Calculated properties

According to HSE06 hybrid DFT, ZnSe [R3m] has an a-axis length of 4.028 Å, a lattice constant c of 29.69 Å, a ρ of 5.172 g/cc, a ⟨dNN⟩ of 2.468 Å and a shortest nearest-neighbor distance of 2.467 Å. In the lab, ZnSe (phase not stated) shows a density of 5.28 g/cm³ (4 K).
According to DFT (PBEsol), a (010)-oriented surface of Al2Cs2P2S [C2/m, #12] (7.9 Å thick film) has an ionization potential (IP) of 4.05 eV.